Calculated properties

Q: What does DFT (r2SCAN) give for an O atom (bonded to 1 Ga and 3 Zn; 3.82 Å from the defect) at interstitial H (charge -1; as a hydroxyl; nearest metals In at 2.5 Å, In at 2.5 Å, In at 2.8 Å, Zn at 2.8 Å and In at 3.0 Å) in amorphous InGaZnO4 (cooled at 270 K/ps) (remark: not checked against measurements; a learned potential made the glass; metals trap two of the electrons, and in HSE06 such forms are almost never as stable as charge +1; without the cell's charged background, about 0.2 eV higher per unit of positive charge; with the core hole its sign may differ)?
A: The initial-state O 1s core-level shift (CLS) from the mean O binding energy in the defect-free film is 0.23 eV and the initial-state O 1s core-level shift (CLS) from the same atom's binding energy in the pristine structure is -0.01 eV.

Task: estimate the r²SCAN+rVV10 result for wurtzite GaN alloyed with Sc at 41.7% of the cation sites ((0001) film at -1% biaxial strain, one quasi-random Ga28Sc20N48 cell, uniform polarization reversal through the layered hexagonal structure).
Answer: saddle-point volume per cation site 22.87 Å^3, axial ratio c/a of the saddle-point configuration 1.470 and computed band-gap energy (at the transition state) 2.33 eV

Task: estimate the DFT-PBEsol result for F at the Σ19 (116)[1-10] symmetric tilt grain boundary in bcc Mo (one solute atom per 0.61 nm²) (remark: the same calculation in r2SCAN missed its lab check).
Answer: segregation energy at the preferred site with respect to the substitutional position in bulk Mo (negative = exothermic) -3.07 eV

Q: What does RPBE on r²SCAN+rVV10 geometries give for single Na atom on free-standing monolayer 1H-MoS<sub>2</sub> with one S of the top layer substituted by O (remark: not checked against measurements)?
A: The E<sub>a</sub> for penetration of the sheet from above, from the landing site is 7.75 eV and the out-of-plane diffusion barrier across the sheet from the bottom side, from the landing site is 7.41 eV.

Q: What does r²SCAN-D4//ωB97X-D3(BJ) give for gaseous 1,3-C4H6 (name: 1,3-butadiene)?
A: The adiabatic ionization energy (AIE) is 8.62 eV.

Q: What does DFT-PBEsol give for the type-B ledge (close-packed, with a triangular microfacet as its riser) on the (111)-oriented surface of cobalt disilicide (CoSi<sub>2</sub>) (fluorite structure, unreconstructed, terrace ending in a whole Si-Co-Si layer, one layer high, from the vicinal (110) surface with terraces 4.3 Å wide, second lowest-energy edge termination in PBEsol at midway chemical potentials, whose least coordinated atom is Si with 3 neighbours, with 1 more Si atom per period than the crystal and its terraces would have) (remark: the same calculation in r2SCAN+rVV10 missed its lab check)?
A: The E<sub>step</sub> per period (μ halfway between the pure-element limits) is 1442 meV, the E<sub>step</sub> per unit length (μ midway between the pure-element limits) is 383.9 meV/Å, the cobalt-rich step-edge formation energy per repeat (μ_Co at its pure-element value) is 1880 meV and the silicon-rich step-edge formation energy per repeat (μ_Si at its pure-element value) is 1005 meV.

Task: estimate the hybrid DFT (HSE06) result for substitutional Sc on the Si site in 4H-silicon carbide (in its lowest form at each charge) (remark: not checked against measurements).
Answer: thermodynamic transition level ε(0/-1) relative to the valence band maximum at a hydrostatic volumetric strain of -1.5% 0.510 eV, thermodynamic transition level ε(0/-1) relative to the valence band maximum at a hydrostatic volumetric strain of +1.5% 0.481 eV, defect level E(0/-1) − E<sub>v</sub>, (001) biaxial strain of -2% 0.461 eV, defect level E(0/-1) − E<sub>v</sub>, (001) biaxial strain of +2% 0.363 eV, (0/-1) charge transition level above the VBM at -1% strain under uniaxial stress along [100], most favorable defect orientation 0.443 eV and (0/-1) charge transition level above the VBM at +1% strain under uniaxial stress along [100], most favorable defect orientation 0.457 eV

Q: What does HSE06 at r²SCAN's lattice give for substitutional Au neighboring H in an interstitial position in c-silicon (charge 0, Cs symmetry) (remark: the ground state's spin is unsure)?
A: The H-Si bond distance at the defect in the 64-site cell with one k-point is 1.671 angstrom.

Q: What does PBEsol on rescaled r²SCAN geometries give for brittle cleavage on a (111) plane containing an interstitial hydrogen layer in aluminum (Al) in Fm-3m, no. 225 (29.04 H per nm² or 2 per primitive cell of the plane, neutral cell, cut between atomic planes 2.30 Å apart) (remark: the guests by themselves already part the crystal)?
A: The change in relaxed cleavage energy per hydrogen atom (energy of segregation from the crystal to the cleaved surface, negative means embrittlement) is -0.45 eV and the relative change in relaxed work of separation with respect to the pure crystal is -105.1 %.

Q: What does rev-vdW-DF2//r²SCAN+rVV10 give for the reaction Zr(C2H5)* + 3 F* → Zr vacancy + ZrF3(C2H5)(g) at a top Zr atom (originally bonded to 6 F) on β-ZrF<sub>4</sub> (-111) surface (1.80 nm² cell) (remark: not checked against measurements)?
A: The energy cost of releasing the etch product from the surface into the gas phase is 2.05 eV.

Task: estimate the rev-vdW-DF2//r²SCAN+rVV10 result for the removal of one surface atom as MgBr2(g) on initially bare MgO(100), after replacing 2.8 O per nm² by 2 Br each (1.41 nm² cell) (remark: not checked against measurements; a rebuilt layer, which a real surface needn't reach; an upper bound).
Answer: lowest removal energy found among the sites, with any ligands supplied by the surface 2.30 eV

Task: estimate the ωB97M-V/SMD//B3LYP-D4 result for the transition state in the aqueous cleavage of the Ge-H bond of GeH(GeH3)2-H (a cluster model of germanium) by HCl (3 further explicit waters, etchant at 1 mol/L, its parts already together, direct path with no adduct; at this point: Ge-Cl forms, Ge-H breaks and 2 H transfers).
Answer: Wiberg bond order (WBO) of the germanium–hydrogen bond to the leaving group 0.41, IAO atomic charge at the Ge centre 0.27 e, IAO charge q(H) of the leaving atom -0.16 e and Wiberg bond order (WBO) of the forming germanium–chlorine bond 0.29

Task: estimate the DFT-PBEsol result for In_5 on the (101) surface of α-cristobalite SiO<sub>2</sub> bearing 4.9 F atoms per nm² (unreacted with the surface) (remark: the same calculation in r2SCAN+rVV10 missed its lab check).
Answer: energy of the heaped or upright form less the flat-lying form -0.02 eV

Task: estimate the ωB97X-D3(BJ) result for gaseous Ti(OEt)⁻ (triplet, anion of: ethoxotitanium).
Answer: Hirshfeld atomic charge of Ti -0.56 e, Hirshfeld partial charge of the ethoxo group -0.44 e, Hirshfeld spin population ρ<sub>spin</sub>(Ti) 1.97 and Hirshfeld spin population on the ethoxy ligand 0.03

Q: What does r²SCAN+rVV10//rev-vdW-DF2 give for the elementary step CH<sub>3</sub>NH(ad) → CH<sub>3</sub>(ad) + NH(ad) on ε-TaN(10-11) terminated by N atoms (remark: the same calculation in rev-vdW-DF2 missed its lab check)?
A: The activation energy from the adsorbed reactant is 1.38 eV.

Task: estimate the r²SCAN+rVV10 result for an anatase TiO<sub>2</sub> supercell of 8 formula units with 4 Ga and 4 Sb substituting for Ti (lowest arrangement found, stress-free, space group P2/c) (remark: not checked against measurements).
Answer: smallest unit-cell parameter 3.881 angstrom, intermediate unit-cell length 3.881 angstrom, max(a, b, c) 9.567 angstrom, V<sub>cell</sub>/Z 36.02 Å^3 and max. displacement from ideal site 0.08 angstrom

Task: estimate the DD-PBE0 result for the O-site N dopant in amorphous InGaZnO (In/Ga/Zn = 2/1/2) (at an O site originally bonded to Zn at 1.97 Å, In at 2.04 Å, In at 2.09 Å, Fermi level at the conduction band minimum, against ½N2 and ½O2) (remark: a learned potential made the glass; not checked against measurements, and a related check on crystals missed; a single hole may be bound too weakly; one site in one model).
Answer: E^f (q = 0) 4.61 eV

Q: What does r²SCAN+rVV10 give for a short-circuited metal-ferroelectric-metal capacitor of P4mm PbTiO<sub>3</sub>(001) with RuO<sub>2</sub>-terminated SrRuO<sub>3</sub>(001) as the metal (25 cation planes thick, ending in PbO, cubic perovskite SrRuO3 strained to fit the film, abrupt single-domain model, planes counted from the interface that the polarization points away from) (remark: not checked against measurements)?
A: The cation ⟨q<sub>Bader</sub>⟩ in cation layer 13 is 1.43 e, the cation ⟨q<sub>Bader</sub>⟩ in cation layer 14 is 2.30 e, the cation ⟨q<sub>Bader</sub>⟩ in cation layer 15 is 1.43 e, the cation ⟨q<sub>Bader</sub>⟩ in cation layer 16 is 2.30 e, the cation ⟨q<sub>Bader</sub>⟩ in cation layer 17 is 1.43 e and the cation ⟨q<sub>Bader</sub>⟩ in cation layer 18 is 2.30 e.

Q: What does PBEsol ΔSCF on r²SCAN geometries give for an added F atom (bonded to 1 Ti at 1.98 Å and 1 Hf at 2.14 Å with an angle of 103°; 1.8 Å into the amorphous HfO2 from the electrode's outer plane) at interstitial F (1.8 Å into the amorphous HfO2 from the electrode's outer plane) in a stack of amorphous HfO2 and amorphous SiO2 between TiN(001) electrodes with 1.7 more O per nm² (remark: atoms' shifts narrowly missed their lab check; one small model of the interface; includes a wider rearrangement of the stack; the oxide's binding energies are probably too high)?
A: The BE(F 1s) from the Fermi level after calibration against a single measured line is 684.82 eV.

Task: estimate the DFT-PBEsol result for randomly placed Si atoms on Pd sites in Pd2Si in P-62m (5.8 per 100 lattice sites, or 9% of the Pd sites) (remark: many defects may have changed form on relaxing; a cell changed shape, which a film might not allow).
Answer: g(E<sub>F</sub>), electronic density of states per atom at the Fermi level 0.26 states/(eV atom)

Task: estimate the PBEsol + a Boltzmann size-effect model result for AgAuZn2 in Fm-3m (averaged over orientations, single crystal with fully diffuse surfaces) (remark: not checked against measurements; its bulk resistivity comes from a calculation that missed its lab check).
Answer: electrical resistivity as a 5 nm thin film at 295 K 14.1 μΩ cm, electrical resistivity as a 10 nm thin film at 295 K 10.4 μΩ cm, electrical resistivity as a 20 nm thin film at 295 K 8.34 μΩ cm and electrical resistivity as a 50 nm thin film at 295 K 7.09 μΩ cm

Task: estimate the RPBE//rev-vdW-DF2 result for an adlayer of CO on Si-terminated tetragonal MoSi2(112) (1.24 nm² cell) (remark: not checked against measurements; the surface itself rearranges; lies above a mixture of thinner and denser layers in rev-vdW-DF2).
Answer: E<sub>ads</sub> per adsorbate at 3.2 nm⁻² (average, negative = bound) -0.14 eV and E<sub>ads</sub> per adsorbate at 4.8 nm⁻² (average, negative = bound) -0.15 eV

Task: estimate the PBEsol with a finer k-mesh on r²SCAN+rVV10 geometries result for a wurtzite Al<sub>0.86</sub>Sc<sub>0.14</sub>N(0001) film sandwiched between two Cu(111) electrodes under short-circuit boundary conditions (8 cation planes thick, ordered alloy with zigzag chains of the rarer cation, fcc Cu strained to fit the film, abrupt single-domain model) (remark: the same calculation in HSE06 missed its lab check).
Answer: electron SBH at the interface on the tail side of the polarization vector 1.76 eV, conduction-band offset from the electrode Fermi level (P toward the interface) 1.67 eV, φ<sub>Bp</sub> at the interface where P points from the electrode into the film 1.58 eV and φ<sub>Bp</sub> at the interface where P points from the film into the electrode 1.68 eV

Q: What does DFT (r2SCAN) give for an ordinary Ge–Ge bond in the vicinity of the interface of nitrided GeO<sub>2</sub> with (001) germanium (1.1 Å into the Ge from interface 2, total charge 0, reaction: Ge-Ge + H2 → Ge-H + H-Ge) (remark: one path at one site in one model; only H's modes are counted; not checked against measurements)?
A: The zero-point energy contribution to the forward reaction barrier for hydrogen (¹H) is -0.047 eV, the change in forward barrier height due to zero-point energy, deuterated is -0.033 eV, the ZPE(transition state) − ZPE(final state) for hydrogen is -0.086 eV, the ΔZPE of the reverse barrier with deuterium is -0.061 eV, the zero-point energy contribution to ΔE of reaction, with hydrogen is 0.039 eV and the zero-point vibrational energy (ZPVE) correction to the energy of reaction, deuterium case is 0.028 eV.

Q: What does hybrid DFT (HSE06) give for V_O + 2 H near the a-Al<sub>2</sub>O<sub>3</sub>/a-InGaZn<sub>4</sub>O<sub>7</sub> interface (1.0 Å into the amorphous InGaZn4O7 from interface 1) (remark: one site in one model; a metastable level; this method missed its lab check)?
A: The (+1/0) charge transition level above the VBM of amorphous InGaZn<sub>4</sub>O<sub>7</sub> is 1.06 eV.

Q: What does DFT (r2SCAN) give for an extra Ag atom in amorphous Ta40W35Si25 (relaxed from the largest voids, mean over sites) (remark: a learned potential made the glass)?
A: The Bader charge of Ag at rest is -0.83 e, the V<sub>Bader</sub>(Ag) at the energy minimum is 17.3 Å^3, the μ(Ag) at the equilibrium site is 0.0 Bohr magnetons and the first-neighbour distance of the Ag atom at its local energy minimum is 2.40 angstrom.

Task: estimate the r²SCAN+rVV10+SOC result for Hf on W's site beside an adatom of H in free-standing monolayer 2H-WS2 (remark: the same atoms are lower as another defect; such values missed their lab check).
Answer: (0/−) defect level above the top of the valence band 0.55 eV, (0/−) defect level below the bottom of the conduction band 1.17 eV and ε(0/-1) vs. vacuum -5.18 eV

Q: What does HSE06 ΔSCF on r²SCAN+rVV10 geometries give for a surface Al atom (bonded to 3 O, and to Cl of the adsorbate; 0.3 Å above the adsorbate-free surface's top heavy atom) beside reacted SiCl4 (split into Cl3Si (on Al and O) and Cl (on Al)) on bare α-Al2O3(0001) (coverage 0.73 per nm²) (remark: its lab check passed, but had no case like this; other products may be lower)?
A: The E<sub>B</sub>(Al 2p3/2) − E<sub>B</sub>(substrate Al 2p3/2) is 0.30 eV.

Task: estimate the DFT-PBEsol result for Si substituting for Ti at the coincidence interface of C54 TiSi2(001) with Ti-terminated TiN(111) (one antisite atom per 1.38 nm², matched at 7:19 surface cells, rotated by 4.2°, TiN strained by -3.1% and -3.6%, with a the shortest axis and c the longest) (remark: the same calculation in r2SCAN missed its lab check; an idealized interface, with no sites tried inside the TiN; the host has moments that may be an artifact; the interface was relaxed in a higher electronic state; the conductor would break within itself first).
Answer: Rice–Wang ΔW<sub>sep</sub> per antisite atom, antisite on the TiN fracture surface (negative = embrittling) -0.10 eV

Task: estimate the PBE0-D3(BJ) on r²SCAN+rVV10 geometries result for the reaction Si-CH3 + H2S → Si-SH + CH4 of one molecule with one Si-CH3 bond in OSG (SiCOH) with two methyl groups per three Si atoms (modeled as Si<sub>27</sub>C<sub>18</sub>O<sub>45</sub>H<sub>54</sub>) (at one 1.84 Å bond picked for a low transition state, with the attacked Si bonded to 3 O and 1 C, and the leaving C to 3 H and 1 Si at angles of 109°, 112° and 112° to the bond) (remark: the glass is a bond-switching model).
Answer: computed Γ-point band gap of the cell before the molecule is introduced 7.97 eV, computed supercell band gap at Γ with the unreacted molecule nearby 6.40 eV, computed E<sub>LUMO</sub> − E<sub>HOMO</sub> at Γ for the TS cell 5.83 eV and computed product-state energy gap of the cell at the Gamma point 6.92 eV

Task: estimate the hybrid DFT (HSE06) result for the V_O+H complex in a-InGaO with In:Ga = 1:1 (mean over 8 sites with 1 In + 2 Ga around the site, Fermi level at the conduction band minimum, against ½O2 and ½H2) (remark: a learned potential made the glass; not checked against measurements).
Answer: E^f (q = +1) 3.23 eV

Q: What does optB88-vdW//rev-vdW-DF2 give for scission of surface-bound CH<sub>3</sub>C into surface-bound CH<sub>3</sub> and a carbon adatom on the Ni/Si termination of NiSi(111) (remark: the same calculation in rev-vdW-DF2 missed its lab check)?
A: The activation energy from the adsorbed reactant is 2.17 eV.